Computed values

Within r2SCAN on r2SCAN+rVV10 geometries, one triplet O2 molecule in Si4O5N2 in the amorphous state (remark: not checked against measurements; a learned potential made the glass; the search can miss sites where the gas takes an electron or reacts) is found to have an incorporation energy at the lowest-energy site (relative to the isolated gas species, negative if bound, median of 5 supercells) of 0.02 eV.